Computed values

When dinitrogen pentoxide in P6<sub>3</sub>/mmc is calculated with r²SCAN+rVV10, the mean atomic volume is 14.4 Å^3/atom. We ran HSE06 on tetragonal BaCu<sub>2</sub>S<sub>2</sub> and found that its computed minimum direct band gap is 1.44 eV. In experiments on BaCu2S2 (α, Pnma), the band gap is 2.3 eV. We ran r²SCAN on Sr2VO4F in P21/c and found that its mean atomic volume is 17.0 Å^3/atom. We ran r²SCAN on MgPtMoO<sub>6</sub> in P2/c and found that its ρ<sub>calc</sub> is 7.00 g/cm3, its signed distance to the hull of all other phases (positive above) is 25 meV per atom and its cohesive energy is 5.19 eV atom⁻¹. We ran r²SCAN on MnPd<sub>8</sub> in C2/m and found that its ρ<sub>calc</sub> is 11.21 g/cm3, its signed distance to the hull of all other phases (positive above) is -3 meV per atom, its cohesive energy is 4.18 eV atom⁻¹ and its density of states at the Fermi level is 0.87 per eV per atom. When Cs<sub>2</sub>ErInBr<sub>6</sub> in P2<sub>1</sub>/c is calculated with r²SCAN+rVV10, the formation enthalpy is -1.85 eV atom⁻¹. We ran r²SCAN on La<sub>3</sub>V<sub>6</sub>Ge<sub>5</sub> in P2/m and found that its mean atomic volume is 19.8 Å^3/atom. When TiVO<sub>4</sub>(NO<sub>3</sub>) in P2<sub>1</sub>/m is calculated with r²SCAN+rVV10, the formation enthalpy is -1.94 eV atom⁻¹. We ran r²SCAN on Ga<sub>2</sub>RuO<sub>5</sub> in C2/c and found that its computed energy gap is 0.82 eV. When Fe6InRh5O18 in P3 is calculated with r²SCAN+U, the net spin moment is 0.00 μ_B/atom. When Ca3LaMnBi5 in P4mm is calculated with r²SCAN, the mean atomic volume is 31.0 Å^3/atom. When the (103) surface of NbP in I41md is calculated with r²SCAN, the surface formation energy is 2.30 J/m².